r²SCAN, with faces that a learned potential relaxed and DFT didn't predicts that TlNbF6 in R-3 has a formation energy of a 5 nm particle, from slabs that a learned potential relaxed and DFT didn't of -3.078 eV per atom.
r²SCAN, with faces that a learned potential relaxed and DFT didn't predicts that EuScF5 in #71 has a formation energy of a 5 nm particle, from slabs that a learned potential relaxed and DFT didn't of -4.061 eV per atom.
r²SCAN, with faces that a learned potential relaxed and DFT didn't gives Cu2ZnO4 in #141 a formation energy of a 5 nm particle, from slabs that a learned potential relaxed and DFT didn't of -0.780 eV per atom.
r²SCAN, with faces that a learned potential relaxed and DFT didn't gives Ir5In2GeB2 in #127 a formation energy of a 5 nm particle, from slabs that a learned potential relaxed and DFT didn't of 0.000 eV per atom.